Simulation summary

Q: What does PBEsol give for delta-hafnium(III) nitride?
A: The near-Fermi-level density of states (DOS, window half-width ≈ 0.4 eV) is 0.293 states/eV per atom.